Simulation summary

With rev-vdW-DF2, we obtain for the V_Te⁰ defect (next to 6 Ge) in trigonal GaGe₂SbTe₅ in P3m1, #156 (36-atom cell) a mean outward relaxation of the nearest neighbours around the defect of 0.015 Å and a max. displacement of host atoms of 0.209 Å. Calculations on a 2D form of rhombohedral Bi₂Te₂Se in R3̄m, #166 (1 layer) with HSE06@PBE yield an ionization potential of 5.66 eV. With rVV10, we obtain for a 2D form of monoclinic Ga₂AsI in Cm, #8 (1 layer) a conduction band minimum below the vacuum level of 4.80 eV. Calculations on a neutral Ta interstitial in Li3TaO4 in Pmn21 (32-atom cell, from the pure elements) with r2SCAN (remark: doubtful: it includes the strain energy of another functional's geometry) yield an energy of formation of 5.98 eV. With PET-OMAD-S (machine-learned potential), we obtain for VWN2 in Imm2 (remark: without LO-TO splitting) a maximum zone-center phonon frequency (no LO-TO splitting) of 633 cm^-1. With rev-vdW-DF2, we obtain for a sheet of Ge2SSe in P21/m (4 layers) a conduction band minimum below the vacuum level of 3.86 eV. Calculations on a (101̄0)-oriented hexagonal LiZrTa surface in P6₃/mmc, #194 (16.5 Å film) with PBE yield a ⟨dNN⟩ of 2.692 Å, a slab thickness d between the centres of the outermost atoms of 16.02 Å and a closest atom–atom distance of 2.543 Å. With MACE-MPA-0 (machine-learned potential), we obtain for a (110)-oriented cubic KIn₃ surface in Fm3̄m, #225 (10.7 Å film) an E_surf of 0.10 J m⁻². Calculations on the As_Si defect (site 7 of 8) in monoclinic HfTi₃Si₄ in Pm, #6 (12.5% As) with LDA yield a density of states within about 0.4 eV of the Fermi energy of 0.414 states/eV per atom. Calculations on the V_Cu⁰ defect in orthorhombic Ti₂CuAl in Pmmm, #47 (32-atom cell, from the pure elements) with MACE-MPA-0 (machine-learned potential) yield an energy of formation of 1.90 eV. With rev-vdW-DF2, we obtain for trigonal WHfS₂Se₂ in P3m1, #156 a density of states within about 0.4 eV of the Fermi energy of 0.198 states/eV per atom. Calculations on the V_P⁰ defect (site 3 of 3) in monoclinic Ga₅P₃AsSb in Cm, #8 (30-atom cell, from the pure elements) with PBEsol yield an energy of formation of 2.97 eV. Calculations on the (11-20) surface of Cd2MgSeTe2 in P3m1 (9.1 Å film) with PBEsol yield an ionization potential of 5.64 eV. Calculations on a neutral Ti vacancy (site 2 of 2) in BaSrTi2O6 in R3m (30-atom cell, from the pure elements) with PET-OMat-S (machine-learned potential) yield an energy of formation of 13.63 eV. Calculations on monoclinic SnGeC₂ in Cm, #8 with HSE06@PBE yield a theoretical E_gap of 2.86 eV. Calculations on the Se_Cd⁰ defect (next to 1 Se and 3 Te) in trigonal Cd₂SeTe in P3m1, #156 (36-atom cell, from the pure elements) with PET-OMAD-S (machine-learned potential) yield an energy of formation of 2.17 eV. With MACE-MPA-0 (machine-learned potential), we obtain for a neutral N interstitial in α-Si3N4 in P31c (28-atom cell, N-rich) an energy of formation of 4.25 eV. Calculations on a (112̄0)-oriented rhombohedral Al₂PAs surface in R3m, #160 (3.9 Å film) with r2SCAN (remark: doubtful: it includes the strain energy of another functional's geometry) yield an E_surf of 0.75 J m⁻². With PBE, we obtain for the F_O defect (next to 1 Ir and 2 Ti) in orthorhombic TiIrO₄ in Cmmm, #65 (1 in 16) a lattice constant a of 6.504 Å, a unit-cell parameter b of 6.463 Å, a length of lattice vector c of 3.111 Å, a ⟨d⟩ from the doped site to its 3 NNs of 2.181 Å and a relative change in volume per atom of 0.805 %. With PBEsol, we obtain for the (001) surface of alpha-cristobalite SiO2 in P43212 (8.8 Å film) an ionization potential of 8.12 eV. Experimentally, SiO2 (amorphous) has an ionisation energy of 9.4 eV. With SevenNet-l3i5 (machine-learned potential), we obtain for BaSrHf2O6 in Fm-3m a ΔEf of -3.37 eV/atom. With PW91, we obtain for the (001) surface of Na4IrO4 in I4/m (7.0 Å film) a work function φ of 3.12 eV. Calculations on the (110) surface of AuAlGa in F-43m (4.3 Å film) with PBEsol yield a ⟨dNN⟩ of 2.602 Å, a slab thickness d between the centres of the outermost atoms of 2.357 Å and a closest atom–atom distance of 2.574 Å. Calculations on a (100)-oriented tetragonal LaScTe surface in P4/nmm, #129 (11.1 Å film) with r2SCAN yield a density of states within about 0.2 eV of the Fermi energy of 0.947 states/eV per atom.